Computed values

Q: What does HISS give for a C vacancy near the SiO₂/SiC (4H) interface on the polar faces, structure model 3 (SiO₂ on silicon-face (0001) 4H-SiC, site in the SiC 6.4 Å away from interface 1, with 4 nearest-neighbour Si) (remark: one site in one model; shallow levels aren't counted)?
A: The stable charge with the Fermi level at the VBM of 4H-SiC is 2 e and the stable charge with the Fermi level at the CBM of 4H-SiC is -2 e.

Task: estimate the r²SCAN result for Ga migration by the interstitial mechanism in zinc-blende InP [F-43m] (path: the lowest for long-range travel, charge +1) (remark: this method missed its lab check).
Answer: migration barrier at a hydrostatic volume change of -1.5% 1.116 eV, migration barrier at a hydrostatic volume change of +1.5% 1.081 eV, migration barrier at -2% biaxial strain in the (001) plane in the most favourable orientation 1.110 eV, migration barrier at +2% biaxial strain in the (001) plane in the most favourable orientation 1.069 eV, migration barrier at -1% strain under uniaxial stress along [110] in the most favourable orientation 1.071 eV and migration barrier at +1% strain under uniaxial stress along [110] in the most favourable orientation 1.059 eV

Task: estimate the r²SCAN result for a Ga atom (bonded to 4 O; 3.58 Å from the defect) at an O vacancy (charge +2; the missing O was bonded to 1 In and 2 Ga; nearest metals Ga at 1.8 Å, In at 2.1 Å, Ga at 2.6 Å, Ga at 3.2 Å and In at 3.3 Å) in amorphous oxide of In and Ga in the atomic ratio 1:2 (remark: such values missed their lab check; a learned potential made the glass; includes a lasting rearrangement of the glass).
Answer: quadrupole coupling C_Q of ⁷¹Ga 17.1 MHz and field-gradient asymmetry η 0.47

Task: estimate the r2SCAN on r2SCAN+rVV10 geometries result for the reaction Ta-N + NH3 → Ta-NH2 + H-N of one molecule with one Ta-N bond in amorphous Ta3N5 (lowest found in a search over such bonds) (remark: barely checked against measurements; a learned potential made the glass; probably about 0.2 eV too low, to judge by coupled cluster on molecules; the search is unsure in glasses with a metal; the molecule may have easier ways to react; the attacked bond doesn't fully break).
Answer: transition-state energy (relative to the free gas and the empty glass) 0.73 eV

Q: What does r2SCAN+rVV10 give for HfO₂ (polar orthorhombic Pca2₁) doped with Gd on 12.5% of the cation sublattice and charge-balanced by vacancies on 3.12% of O sites ((001) film, 0% biaxial strain, Hf₂₈Gd₄O₆₂ SQS cell, homogeneous polarization switching via the tetragonal phase) (remark: not checked against measurements)?
A: The switching barrier is 45.5 meV per formula unit, the energy of the reversed state relative to the start, with the dopants left in place is 41.7 meV per formula unit and the spontaneous polarization (half the charge switched along c) is 37.0 μC/cm².

Task: estimate the LAK on r2SCAN geometries result for an O atom (neighbours Zn at 1.98 Å (which has 4 O), Zn at 1.98 Å (3 O), Zn at 2.08 Å (6 O), In at 2.23 Å (6 O); 2.5 Å from the defect) at an O vacancy holding one H (charge -1; as H on metal; the missing O was bonded to 1 In and 3 Zn; nearest metals Zn at 2.2 Å, Zn at 2.2 Å, Zn at 2.2 Å, In at 2.3 Å and Zn at 2.7 Å) in amorphous In-Zn oxide (In:Zn = 1:1) (remark: such values missed their lab check; a learned potential made the glass; it may ionize in a larger cell; metals trap two of the electrons, and in HSE06 such forms are almost never as stable as charge +1).
Answer: quadrupole coupling C_Q of ¹⁷O 2.76 MHz and field-gradient asymmetry η 0.70

Q: What does HSE06 give for Ba on Hf's site next to S on O's site in monoclinic HfO2 [P21/c] (charge +1, spin 1/2, on the O site with 3 Hf at a mean 2.08 Å, about C1 symmetry, nucleus: O with 1 S at 1.66 Å, 2 Hf at 2.19 to 2.27 Å and 1 Ba at 2.59 Å, 1.66 Å from the atom with the most spin) (remark: this charge is never the stable one)?
A: The principal ¹⁷O hyperfine value (smallest in size) is 1.12 MHz, the principal ¹⁷O hyperfine value (middle in size) is -2.65 MHz, the principal ¹⁷O hyperfine value (largest in size) is -65.2 MHz and the core-polarization part of the isotropic ¹⁷O hyperfine coupling is 16.2 MHz.

Task: estimate the r2SCAN+rVV10 result for monoclinic (P21/c) Hf0.75Zr0.25O2 with Si on 3.12% of the cation sites (stress-free, one quasi-random Hf23Zr8SiO64 cell) (remark: not checked against measurements).
Answer: mean optical permittivity 4.61

Q: What does RPBE ΔSCF on r2SCAN+rVV10 geometries give for a surface Cu atom (bonded to 9 Cu, and to C of the adsorbate; 0.1 Å above the adsorbate-free surface's top heavy atom) beside reacted LaCp3 (split into C10H10La (on Cu) and C5H5 (on Cu)) on bare Cu(111) (coverage 1.14 per nm²) (remark: its lab check passed, but had no case like this; other products may be lower)?
A: The core-level Cu 2p3/2 binding energy (from the Fermi level, calibrated to one measured line) is 932.75 eV and the core-level Cu 2p3/2 binding-energy shift (relative to the substrate's own line) is -0.06 eV.

Q: What does ωB97X-D3(BJ) give for an intermediate of the gas-phase reaction Hf(CH3O)3Cp + cyclo[NHSiH2NHSiH2] → Hf(NHSiH2NHSiH2OCH3)(CH3O)2Cp (singlet, with both the old and the new bonds, off the path; second reactant: a molecular model of a silazane ring of two Si; surface modeled: silicon nitride)?
A: The Si-O distance (bond that the reaction forms) is 1.74 Å and the Si-O Mayer bond order (bond that the reaction forms) is 0.79.

Q: What does r2SCAN ΔSCF on r2SCAN+rVV10 geometries give for a Mo atom (bonded to 2 O and 2 Cl, and to O of the surface) of intact adsorbed MoO2Cl2 on clean hexagonal La₂O₃(0001) (adsorption density 0.83 nm⁻²) (remark: not checked against measurements; less sure for a transition metal in a compound)?
A: The initial-state part of the Mo 3d5/2 shift (relative to Mo bonded to 2 O and 2 Cl in gaseous MoO2Cl2) is -0.96 eV.

Q: What does TASK on r2SCAN+rVV10 geometries give for a shorted capacitor of polar (Pca21) HfO2 (001) between N-ended TiN(111) electrodes (8 cation planes thick, rock-salt TiN strained to fit the film, abrupt single-domain model, polarization counted from cubic fluorite) (remark: not checked against measurements; an electrode reconstructed)?
A: The out-of-plane electric field in the film (negative if it opposes the polarization) is 11.8 MV/cm.

Task: estimate the RPBE on r2SCAN+rVV10 geometries result for a shorted capacitor of wurtzite Al0.67Sc0.33N (0001) between Ti-ended TiN(111) electrodes (8 cation planes thick, ordered alloy with zigzag chains of the rarer cation, rock-salt TiN strained to fit the film, single domain, with Ga in place of all the outermost cations at its top interface) (remark: not checked against measurements; the electrode is strained by up to 5.6%; an interface reacted; carriers spilled into the film in r2SCAN+rVV10, so barriers and fields reflect a pinned band edge, not the interface; such voltages were far off in lab checks, mostly with the wrong sign).
Answer: built-in voltage (top electron barrier minus bottom, at zero displacement field) -1.07 V

Q: What does TASK on r2SCAN geometries give for α-Ga₂O₃ (R-3c) doped with H on 2.08% of the O sites (1.3×10²¹ cm⁻³) (neutral dopants in a periodic supercell, undoped r2SCAN lattice parameters, without SOC) (remark: not checked against measurements; the Fermi level is uncertain)?
A: The Fermi level above the conduction band edge is 0.788 eV.

Task: estimate the HSE06 ΔSCF on r2SCAN+rVV10 geometries result for a C atom (in C4H10GaO3; bonded to 3 H and C) of the adsorbed product of the step O-GaEt2* + O3 → O-GaEt(CH2CH2-OOOH)* (earlier: GaEt3 binds at O-H and loses Et as C2H6) on α-cristobalite SiO₂(101) with 4.9 Q³ silanols/nm² (adsorption density 0.61 nm⁻²) (remark: its lab check passed, but had no case like this; the product may have lower forms).
Answer: core-level C 1s binding energy (from the vacuum level of the adsorbate-free surface, calibrated to one measured line) 290.21 eV

Task: estimate the HSE06-D3(BJ)//r2SCAN+rVV10 result for the reaction Zr* + 4 F* + 3 SiH4(g) → ZrH3F(g) + 3 SiH3F(g) at the added Zr atom (originally bonded to 6 F) on β-ZrF₄(100) with one added ZrF₄ unit (1.54 nm^2 surface supercell) (remark: r2SCAN+rVV10 missed its lab check on which materials etch).
Answer: overall reaction energy per atom removed 5.19 eV

Task: estimate the rev-vdW-DF2 result for the reaction TiCp2* → Ti(cyclo[CCHCHCHCH])(Cp)* + H* on Si/Ti-terminated Ti5Si3(0001) (remark: this method missed its lab check; the program warned about an electronic state).
Answer: activation barrier from the adsorbed reactant 0.76 eV

Task: estimate the r2SCAN on HSE06 geometries result for a pair made of a substitutional C impurity at the B site and a N monovacancy in h-boron nitride (at the measured lattice, charge -1, spin 1/2, about C1 symmetry, nucleus: B with 2 N at 1.44 to 1.54 Å and 1 C at 1.71 Å, 1.71 Å from the atom with the most spin) (remark: this charge is never the stable one).
Answer: quadrupole coupling eQVzz/h of ¹¹B 3.39 MHz and net spin on the atom (in its Voronoi cell) 0.033 electrons

Q: What does r2SCAN+rVV10 give for HfO₂ (polar orthorhombic Pca2₁) doped with Y on 6.25% of the cation sublattice and charge-balanced by vacancies on 1.56% of O sites ((001)-oriented film at +1% epitaxial strain, biaxial, one Hf₃₀Y₂O₆₃ special quasirandom structure, uniform switching through the Pbcm phase, oxygen ions passing through the cation planes) (remark: not checked against measurements)?
A: The switching barrier is 167.1 meV per formula unit, the energy of the reversed state relative to the start, with the dopants left in place is 3.5 meV per formula unit and the spontaneous polarization (half the charge switched along c) is 68.3 μC/cm².

Q: What does r2SCAN+rVV10 give for initially bare cubic TaN(100), after adsorbing 7.8 H per nm² (0.77 nm² cell) (remark: a rebuilt layer, which a real surface needn't reach; from a provisional projection; r2SCAN+rVV10's magnetism here may be an artefact; the starting surface has a lower form)?
A: The mean H-Ta ICOHP (added H bonded to 2 Ta) is -2.51 eV and the mean H-Ta bond order ICOBI (added H bonded to 2 Ta) is 0.37.

Task: estimate the TASK result for a Si vacancy defect near the (001) Si/Si₃N₄ interface (depth 3.8 Å in Si (interface 1), site coordinated by 4 Si) (remark: one site in one model; a metastable level in HSE06; the defect moves or rebonds away from this site; includes a wider rearrangement of the stack; the carrier is trapped on other atoms nearby; not converged with the cell's size; the same calculation in HSE06 missed its lab check).
Answer: transition level above valence band of Si (+1/0) 0.02 eV

Task: estimate the r2SCAN ΔSCF on r2SCAN+rVV10 geometries result for a surface Zr atom (bonded to 6 O, and to O of the adsorbate; 1.1 Å below the adsorbate-free surface's top heavy atom) beside reacted acetic acid (split into C2H3O2 (on Zr) and H (on O)) on hydroxylated (001) surface of monoclinic ZrO₂ with 7.5 bridging OH groups per nm² (adsorption density 0.93 nm⁻²) (remark: its lab check passed, but had no case like this; its calibration, in a metal, may not carry over; other products may be lower; less sure for a transition metal in a compound).
Answer: core-level Zr 3d5/2 binding energy (from the vacuum level of the adsorbate-free surface, calibrated to one measured line) 186.96 eV

Q: What does PBEsol on r2SCAN geometries give for Zn_Hf in a-Hf₄₁Si₁₁N₄₈ (mean across local environments, one per site) (remark: not checked against measurements; a learned potential made the glass; some hops differ from the host atom's; only 2 sites gave a value; sites were chosen for an easy hop of the host's atom)?
A: The binding energy to a neighbouring Hf vacancy (positive if they attract) is -0.48 eV and the activation energy of the vacancy hop relative to Hf's own (barrier difference less binding) is -1.31 eV.

Q: What does r²SCAN give for a pair made of a substitutional Y impurity at the Ca site and a Ca monovacancy in α-calcium fluoride (q = -1) (remark: such values missed their lab check, which had only other elements)?
A: The initial-state F 1s binding-energy shift from the perfect crystal (one atom 1.4 Å from the defect's centre) is -0.40 eV, the initial-state F 1s binding-energy shift from the perfect crystal (one atom 1.5 Å from the defect's centre) is -0.40 eV, the initial-state F 1s binding-energy shift from the perfect crystal (mean over 4 atoms 3.0 Å from the defect's centre) is 0.06 eV, the initial-state F 1s binding-energy shift from the perfect crystal (mean over 4 atoms 3.2 Å from the defect's centre) is -1.20 eV, the initial-state F 1s binding-energy shift from the perfect crystal (mean over 2 atoms 4.0 Å from the defect's centre) is 0.17 eV and the initial-state Ca 2p binding-energy shift from the perfect crystal (one atom 4.2 Å from the defect's centre) is -0.64 eV.

Task: estimate the rev-vdW-DF2//r2SCAN+rVV10 result for the removal of one surface atom as W(g) on N-covered W(110) at a coverage of 10.6 N atoms/nm², starting from the clean surface (0.85 nm^2 surface supercell) (remark: not checked against measurements; a rebuilt layer, which a real surface needn't reach; an upper bound).
Answer: removal energy (at the easiest site found, with any ligands taken from the surface) 9.49 eV

Q: What does PBEsol on r2SCAN geometries give for one impact of a neutral 15 eV Ar atom on clean Si(100)-p(2×2) with buckled dimers (θ_i = 0° from the normal, aim point 0.1 Å off the topmost Si, impact parameter b = 0.10 Å (top Si) and 1.82 Å (Si, 1.4 Å deep), T_slab = 0 K) (remark: not checked against measurements; not converged with the k-mesh; one trajectory, not a mean)?
A: The lasting energy change (of the relaxed slab and whatever left it, at rest, over the untouched slab and the free projectile) is 0.74 eV.

Task: estimate the rev-vdW-DF2 + harmonic transition-state theory result for H diffusion toward the bulk at the (111) face of Ni in its ferromagnetic state (weakest-bound adatom at 10.5 H/nm² coverage (5 per cell), other adatoms staying on the surface, most stable site within 2.15 Å of the surface → most stable site at 2.15–4.3 Å depth, tunneling neglected) (remark: not checked against measurements).
Answer: log10 of the rate constant in s⁻¹ (200 °C) 7.0, log10 of the rate constant in s⁻¹ (300 °C) 8.1 and log10 of the rate constant in s⁻¹ (400 °C) 8.8

Task: estimate the HISS result for a pair made of a Ge vacancy and the H interstitial in diamond-cubic germanium [Fd-3m, cubic] (spin magnetic moments of 1 and 0 μB in charge states -2 and -3, respectively) (remark: from an extrapolated curve; such values missed their lab check).
Answer: relaxation energy (charge -2, from the geometry of charge -3) 0.15 eV and Huang Rhys factor (charge -2, from the geometry of charge -3) 12

Task: estimate the harmonic transition-state theory on RPBE//rev-vdW-DF2 result for the reaction SiH2Cl2* → SiH2Cl* + Cl* on Si-terminated C54-TiSi2(111) precovered with 5.9 I per nm² (1.36 nm² cell) (remark: the layer has a lower arrangement that the search missed; the surface itself rearranges; counts from the reactant's rearranged layer; the saddle is mainly another motion than the bond's breaking).
Answer: log10 of the reaction probability per collision from the gas (300 °C, if the layer doesn't block it) -23.7

Task: estimate the r2SCAN+rVV10//rev-vdW-DF2 result for the reaction Ru(CH2CHCHCH2)(PhEt)* → Ru(cyclo[C(CHCH3)CHCHCHCHCH])(CH2CHCHCH2)* + H* on Ru(10-11) (PhEt: ethylbenzene) (remark: the same calculation in rev-vdW-DF2 missed its lab check; an adsorbate's ring lies on the surface, and has nearly left its metal).
Answer: activation barrier from the adsorbed reactant 0.61 eV

Task: estimate the HSE06 on r2SCAN geometries result for an O atom (bonded to 3 In and 1 Ga; to 2 In and 1 Ga without the defect; 3.03 Å from the defect) at interstitial H (charge +1; as a hydroxyl; nearest metals Ga at 2.4 Å, In at 2.6 Å, In at 2.8 Å, In at 2.9 Å and Zn at 3.2 Å) in amorphous In-Ga-Zn-O (In:Ga:Zn = 10:1:1) (remark: such values missed their lab check; a learned potential made the glass; includes a lasting rearrangement of the glass).
Answer: quadrupole coupling C_Q of ¹⁷O 1.98 MHz

Task: estimate the HSE06 result for interstitial H (charge 0; as H on metal; nearest metals Zn at 1.6 Å, Zn at 1.8 Å, In at 2.7 Å, Zn at 2.9 Å and Zn at 2.9 Å) in amorphous oxide of In and Zn in the atomic ratio 1:5 (remark: not checked against measurements; a learned potential made the glass; the structure isn't a minimum in HSE06).
Answer: energy relative to the mean of the two neighbouring charge states (positive if this form is never stable, counting only the hydride at -1) 2.27 eV